PBEsol ΔSCF on r2SCAN geometries run on MgO, F_O-H_i associate, charge 0, atom: F with 3 Mg at 1.89 Å, part of the defect (remark: such values missed their lab check, which had only other elements) finished: core-level F 1s binding-energy shift (relative to F on O's site at charge +1) = -1.88 eV
HSE06 ΔSCF on r2SCAN+rVV10 geometries run on hydroxylated α-Al2O3(0001) surface with 15.3 bridging OH groups per nm², F atom (bonded to Hf) of intact adsorbed HfF4, surface coverage 0.73 nm⁻² (remark: not checked against measurements) finished: core-level F 1s binding-energy shift (relative to F bonded to Hf in gaseous HfF4) = -5.18 eV
PBEsol ΔSCF on r2SCAN+rVV10 geometries run on uncovered (111) face of rhodium, F atom (bonded to Mo; F-Mo 1.87 Å) of intact adsorbed MoF6, surface coverage 1.01 nm⁻² (remark: not checked against measurements; a charge-transfer final state, so the main line may lie higher) finished: core-level F 1s binding-energy shift (relative to F bonded to Mo in gaseous MoF6, after adding the adsorbate-free surface's work function) = -4.85 eV
HSE06 ΔSCF on r2SCAN+rVV10 geometries run on amorphous HfO2 with 6.7 OH per nm², F atom (bonded to Si) of intact adsorbed SiF4, coverage 0.84 per nm² (remark: not checked against measurements; one small patch, and a learned potential made the glass) finished: core-level F 1s binding-energy shift (relative to F bonded to Si in gaseous SiF4) = -4.75 eV
r2SCAN ΔSCF on r2SCAN+rVV10 geometries run on bare Mo(110), F atom (bonded to 2 Mo of the surface) of the adsorbed product of the step WF5* → WF4* + F* (earlier: WF6 dissociates at its bond to F), coverage 0.89 per nm² (remark: not checked against measurements; the product may have lower forms) finished: core-level F 1s binding-energy shift (relative to F bonded to W in gaseous WF6, after adding the adsorbate-free surface's work function) = -4.62 eV, initial-state part of the F 1s shift (relative to F bonded to W in gaseous WF6, after adding the adsorbate-free surface's work function) = -1.43 eV, final-state (screening) part of the F 1s shift (relative to F bonded to W in gaseous WF6, after adding the adsorbate-free surface's work function) = -3.19 eV
RPBE ΔSCF on r2SCAN+rVV10 geometries run on pristine TiN(100), F atom (in C4F6; bonded to C, and to Ti of the surface; one of 2 alike) of reacted octafluorocyclobutane (split into C4F6 (on Ti) and 2 × F (on Ti)), surface coverage 0.86 nm⁻² (remark: not checked against measurements; other products may be lower) finished: core-level F 1s binding-energy shift (relative to F bonded to C in gaseous C4F8, after adding the adsorbate-free surface's work function) = -3.54 eV
HSE06 ΔSCF on r2SCAN+rVV10 geometries run on clean Si(100)-p(2×2) with buckled dimers, F atom (in BF2; bonded to B; one of 2 alike) of reacted BF3 (split into BF2 (on Si) and F (on Si)), surface coverage 0.85 nm⁻² (remark: not checked against measurements; other products may be lower) finished: core-level F 1s binding-energy shift (relative to F bonded to B in gaseous BF3) = -2.96 eV
r2SCAN ΔSCF on r2SCAN+rVV10 geometries run on uncovered (110) face of tungsten, F atom (bonded to Si) of intact adsorbed SiF4, surface coverage 0.88 nm⁻² (remark: not checked against measurements; partly dissociated, with a bond stretched by over 18%; at best metastable, as a reacted form is lower) finished: core-level F 1s binding-energy shift (relative to F bonded to Si in gaseous SiF4, after adding the adsorbate-free surface's work function) = -3.96 eV, initial-state part of the F 1s shift (relative to F bonded to Si in gaseous SiF4, after adding the adsorbate-free surface's work function) = -1.27 eV, final-state (screening) part of the F 1s shift (relative to F bonded to Si in gaseous SiF4, after adding the adsorbate-free surface's work function) = -2.69 eV
PBEsol ΔSCF on r2SCAN+rVV10 geometries run on uncovered (0001) face of cobalt, F atom (bonded to 3 Co of the surface; one of 2 alike) of reacted XeF2 (split into Xe (with no bond to the surface) and 2 × F (on Co)), surface coverage 1.19 nm⁻² (remark: not checked against measurements; other products may be lower) finished: core-level F 1s binding-energy shift (relative to F bonded to Xe in gaseous XeF2, after adding the adsorbate-free surface's work function) = -2.50 eV
PBEsol ΔSCF on r2SCAN+rVV10 geometries run on amorphous Si3N4 with 4.3 NH2 and 4.3 NH per nm², F atom (bonded to Si of the surface) of reacted SiF4 (split into F3Si (on N) and F (on Si)), coverage 0.86 per nm² (remark: not checked against measurements; one small patch, and a learned potential made the glass; the surface is metastable, as it has a lower form; other products may be lower) finished: core-level F 1s binding-energy shift (relative to F bonded to Si in gaseous SiF4) = -4.74 eV
RPBE ΔSCF on r2SCAN+rVV10 geometries run on bare RuAl(110), F atom (bonded to Al and Ru of the surface; one of 2 alike) of reacted SF6 (split into F3S (on Ru), 2 × F (on Al and Ru) and F (on Al)), coverage 1.00 per nm² (remark: not checked against measurements; other products may be lower) finished: core-level F 1s binding-energy shift (relative to F bonded to S in gaseous SF6, after adding the adsorbate-free surface's work function) = -6.10 eV
RPBE ΔSCF on r2SCAN+rVV10 geometries run on bare NiAl(110), F atom (in CF; bonded to C) of reacted CF2 (split into CF (on Al and Ni) and F (on Al)), coverage 1.08 per nm² (remark: not checked against measurements; other products may be lower) finished: core-level F 1s binding-energy shift (relative to F bonded to C in gaseous CF2, after adding the adsorbate-free surface's work function) = -5.84 eV